Computed values

a-InGaZnO (In:Ga:Zn = 2:1:1), O atom (bonded to 3 In and 1 Ga; 3.89 Å from the defect) at interstitial H (charge +1; as a hydroxyl; nearest metals In at 2.6 Å, Ga at 2.6 Å, In at 2.6 Å, Ga at 2.6 Å and In at 2.9 Å) by LAK on r2SCAN geometries (remark: such values missed their lab check; a learned potential made the glass; includes a lasting rearrangement of the glass; the sign means little, as η is near 1) → quadrupole coupling C_Q of ¹⁷O 1.18 MHz
Si0.5Ge0.5(100)-(2×1), with one H on each dimer atom, Hf atom (in Cl3Hf; bonded to 3 Cl, and to Si of the surface) of the adsorbed product of the step Si-H* + HfCl4 → Si-HfCl3* + HCl, coverage 0.82 per nm² by HSE06 ΔSCF on r2SCAN+rVV10 geometries (remark: not checked against measurements; one random arrangement of the alloy; the product may have lower forms; less sure, as electrons probably drifted into a level that the hole pulls down; less sure for a transition metal in a compound) → core-level Hf 4f7/2 binding-energy shift (relative to Hf bonded to 4 Cl in gaseous HfCl4) -2.75 eV
ferroelectric LiNbO3 [R3c], Y atom occupying a Li lattice site by DD-RSH-CAM → emission width at 300 K (hole capture at charge +1) 0.65 eV
manganese at the coincidence interface joining Ru(0001) to β-Si3N4(0001), solute in place of Ru, 0.9 Å away from the interface plane, areal density one solute per 1.58 nm², 25:3 cell matching, rotation angle 30°, Si3N4 in-plane strains of 2.6% and 2.6% by r2SCAN (remark: not checked against measurements; an idealized interface, with no sites tried inside the Si3N4) → segregation energy from a substitutional site in bulk Ru (negative if bound) -0.63 eV
2H-WSe2, C atom occupying a Se lattice site by HSE06 (remark: a further charge may be stable) → highest stable charge 0.00 e, lowest stable charge -1 e
gaseous Ru(CNMe), name: (methyl isocyanide)ruthenium by ωB97M-V//ωB97X-D3(BJ) (remark: the singlet is spin-contaminated, so the true gap is probably about twice this) → electronic energy of the singlet relative to the triplet 0.29 eV
AlHF2* → AlF2* + H* on Ru(0001) by RPBE//rev-vdW-DF2 → activation barrier from the adsorbed reactant 0.07 eV, energy of the transition state relative to the gas-phase reactant -1.71 eV
Hf5GaSn3 [P6_3/mcm], structure optimized with r2SCAN by r2SCAN+SOC + Boltzmann transport with a constant mean free path (remark: not checked against measurements) → transverse orbital magnetoresistance Δρ/ρ (averaged over three axes, with field times mean free path at 100 T nm) 3.8 %, transverse orbital magnetoresistance Δρ/ρ (averaged over three axes, with field times mean free path at 1000 T nm) 74 %, longitudinal orbital magnetoresistance Δρ/ρ (averaged over three axes, with field times mean free path at 100 T nm) 1.3 %, longitudinal orbital magnetoresistance Δρ/ρ (averaged over three axes, with field times mean free path at 1000 T nm) 18 %
tetragonal (P42/nmc) HfO2 with Sc on 12.5% of the cation sites and compensating vacancies on 3.12% of the O sites, clamped to the polar phase's (001) plane at -2% biaxial strain, in its own lowest orientation, one quasi-random Hf28Sc4O62 cell by PBEsol (remark: the same calculation in r2SCAN+rVV10 missed its lab check; the tetragonal cell is distorted, and is tetragonal only on average) → mean static permittivity (at fixed strain) 34.1, static permittivity normal to the film (at fixed strain, with its fourfold axis along the film's normal) 21.1, lowest principal static permittivity (at fixed strain) 21.0, middle principal static permittivity (at fixed strain) 36.8, highest principal static permittivity (at fixed strain) 44.3
low-density amorphous InGaZnO4 (5.53 g/cm³), Zn atom (neighbours O at 1.88, 2.01, 2.02 and 2.06 Å; nearest metal Ga at 2.81 Å), pristine, quenched model 4 by r2SCAN ΔSCF (remark: not checked against measurements; a learned potential made the glass) → core-level Zn 2p binding-energy shift (relative to its element's mean in the defect-free film) -0.01 eV
reactant complex of the gas-phase abstraction Ir(EtCp)(chd) + H → Ir(cyclo[C(CHCH3)CHCHCHCH])(chd) + H2, doublet; chd: 1,3-cyclohexadiene by ωB97M-V//ωB97X-D3(BJ) (remark: not checked against measurements) → enthalpy at 298 K relative to the separated reactants 0.9 kJ/mol
free pair of neutral lithium and beryllium atoms, lowest electronic state obtained, classical binary collision, repulsive part of the potential only, lithium on beryllium at rest, incident energy in the lab frame by scalar-relativistic r2SCAN (remark: not checked against measurements) → nuclear stopping cross section (at 177 eV) 59.6 eV Å², nuclear stopping cross section (at 531 eV) 70.0 eV Å², nuclear stopping cross section (at 1770 eV) 60.0 eV Å²